Computed values

YMgAl (space group Imma, orthorhombic) by r²SCAN => unscreened plasma energy of free electrons 4.06 eV, least unscreened plasma energy over polarisations 3.76 eV, lowest plasmon 12.83 eV, plasmonic quality −ε1/ε2 at 633 nm 0.16, sunlight absorbed by an opaque piece 40 %, daylight through a 10 nm film 24 %
SrLaRh2O6 (space group Pmn21, orthorhombic) by r²SCAN => states at the Fermi level per eV per atom of its element (Sr 4d) 0.034, states at the Fermi level per eV per atom of its element (La 5d) 0.069, states at the Fermi level per eV per atom of its element (La 4f) 0.018, states at the Fermi level per eV per atom of its element (Rh 4d) 1.09, states at the Fermi level per eV per atom of its element (O 2p) 0.25
C7H4BrF2NO (space group P212121, orthorhombic) by r²SCAN with spin–orbit coupling => r2SCAN gap with the coupling 4.10 eV
CsKPaCl6 (space group P-31c, trigonal) by r²SCAN+rVV10 => energy above hull 53 meV/atom, cohesive energy 4.16 eV/atom, density 3.28 g/cm³, formation energy with spin-orbit coupling -2.333 eV/atom
ScSbSe3 (space group R3m, rhombohedral) by HSE => computed band gap 1.2 eV
HoErO2Se (space group P21/m, monoclinic) by r²SCAN (remark: 4f levels left out) => computed band gap 3.3 eV
RbGa7 (space group R-3m, rhombohedral) by r²SCAN => interband ε2 (0.5 eV) 8.3, interband ε2 (0.75 eV) 9.2, interband ε2 (1 eV) 21, interband ε2 (1.25 eV) 27, interband ε2 (1.5 eV) 36, interband ε2 (2 eV) 36
BiMgCrO5 (space group P21/c, monoclinic) by r²SCAN+U => site moments (Cr) 0.79 μB
CsRbGeSeS2 (space group C2/m) by r²SCAN+rVV10 => electron density of states mass 1.6 m_e, effective density of conduction states at 300 K 5e+19 per cm³, distance to the next conduction band 0.58 eV, hole mass 1.7 m_e, hole density of states mass 2.0 m_e, effective density of valence states at 300 K 7.2e+19 per cm³
Sc6CrRh5 (space group Immm, orthorhombic) by r²SCAN => volume 17 Å³/atom
LuRu2Si2 (space group I4/mmm, tetragonal) by r²SCAN => colour CIELAB (L*) 73, colour CIELAB (a*) -2, colour CIELAB (b*) 6, colour CIELAB (C*) 6
Hf6CoPt2 (space group Amm2, orthorhombic) by r²SCAN => plasma frequency 2.52 eV, rms Fermi velocity 2.29 ×10⁵ m/s, resistivity times mean free path 19.9 ×10⁻¹⁶ Ω m², lowest plasma frequency 1.51 eV, highest plasma frequency 3.75 eV, resistivity times mean free path along best axis 9.91 ×10⁻¹⁶ Ω m²
SrMg14FeO16 (space group Pmmm, orthorhombic) by r²SCAN+U => net moment 0.0 μB/atom
Sr2Ir2Ge (space group C2/c, monoclinic) by r²SCAN => energy of formation -0.6 eV/atom
Ca2Ni4PtAs3 (space group P-4m2) by r²SCAN => reflectance (450 nm) 50 %, reflectance (550 nm) 53 %, reflectance (633 nm) 58 %, reflectance (650 nm) 59 %
Mg14ZnFeO16 (space group Pmmm, orthorhombic) by r²SCAN+U => largest spin moment within a sphere 3.43 μB